DFT results

(110)-oriented MnNb4Ta3 surface (P4/mmm, #123), 6.8 Å film by GGA-PBEsol => work function 4.7 eV
(001)-oriented Al12V surface (Im-3, #204), 11.3 Å film by r2SCAN+rVV10 (remark: doubtful: the cells may be in different spin or electronic states, so their differences needn't come from the stated change) => work function 4.2 eV
(110)-oriented CoHf5Zn4 surface (P4/mmm, #123), 6.8 Å film by HSE => work function 4.4 eV
(11-20)-oriented 4H hexagonal elemental silver surface, 4.3 Å film by GGA-PBEsol => work function 4.4 eV [experimental value: Ag (Fm-3m): work function 4.5 eV (value at 0 K)]
MnRhCoZn (F-43m), (110) surface, 4.1 Å film by DFT-LDA (remark: doubtful) => work function 4.6 eV
(100)-oriented AsSZr surface (Immm, #71), 5.4 Å film by MS0 => work function 3.5 eV
(001)-oriented CaIn2Pd surface (Cmcm, #63), 7.7 Å film by vdW-DF3-opt1 => work function 4.0 eV
Ba2Cu4Zn5 (C2/m), (100) surface, 10.2 Å film by optPBE-vdW => work function 2.8 eV
(010)-oriented Al2Ca2Ga surface (C2/m, #12), 8.9 Å film by DFT-LDA => work function 3.5 eV
Au6Ag2Ge (Cmmm), (110) surface, 13.8 Å film by GGA-PBEsol => work function 5.0 eV
HfCuSi2, (100) film, about 7 Å thick, with Ni for the outermost Cu by GGA-PBEsol => work function 4.4 eV
TaMoSi (Ima2), (010) surface, 9.0 Å film by GGA-PBEsol => work function 4.1 eV
(110)-oriented La2Mg5Y surface (I4/mmm, #139), 12.9 Å film by HSE => work function 3.3 eV
Au4InSi (P-1), (100) surface, 8.9 Å film by GGA-PBEsol (remark: doubtful: the cells may differ in a second way, such as a distortion that only some of them made, so their differences needn't come from the stated change) => work function 4.8 eV
(11-20)-oriented MgS2Sc surface (R-3m, #166), 7.2 Å film by r²SCAN => work function 2.9 eV
(110)-oriented Al2BaPdPt surface (Cmme, #67), 6.7 Å film by v2-sregTM => work function 3.4 eV
(110)-oriented AgIn5 surface (P4/mmm, #123), 9.2 Å film by HISS => work function 4.1 eV
Pd8Al2Sb (C2/m), (110) surface, 11.6 Å film by GGA-PBEsol => work function 4.6 eV
(010)-oriented C5HfNb2Ta2 surface (C2/m, #12), 9.0 Å film by GGA-PBEsol => work function 3.6 eV
CuAl2Se4 (I-42m), (101) surface, 9.5 Å film by r2SCAN+SOC => work function 6.0 eV
(110)-oriented Nb2Ru3Ti surface (P4/mmm, #123), 8.6 Å film by r²SCAN => work function 4.4 eV
(100)-oriented NbRh surface (Pmma, #51), 20.4 Å film by DFT-LDA => work function 4.5 eV
Sc6PtCu5 (Cmmm), (010) surface, 20.5 Å film by r²SCAN => work function 3.6 eV
(100)-oriented Ca2MgNi2 surface (Immm, #71), 12.4 Å film by OFR2 => work function 3.1 eV
(10-10)-oriented In3NiSn2Y3 surface (P-62m, #189), 6.5 Å film by vdW-DF2 => work function 3.4 eV
Mg2Ag2In (P4/mbm), (100) surface, 11.3 Å film by HSE => work function 3.7 eV
(100)-oriented Al3GaLa surface (I4mm, #107), 8.5 Å film by DFT-LDA => work function 4.0 eV
(100)-oriented PdZn3 surface (I4/mmm, #139), 9.4 Å film by SG4 => work function 4.3 eV
BiTaTi2, (110) thin film, about 12 Å thick, with P for the outermost Bi by r²SCAN => work function 4.1 eV
Ru4Rh5 (I4/mmm), (110) surface, 11.3 Å film by DFT-LDA => work function 5.5 eV
(11-20)-oriented AsCaPt surface (P-6m2, #187), 6.3 Å film by r2SCAN+SOC => work function 3.6 eV
F7In3Se, neutral V(F) (site 1 of 3) in a sheet, 33-atom cell by r2SCAN+D3(BJ)-ATM (remark: doubtful) => work function 4.3 eV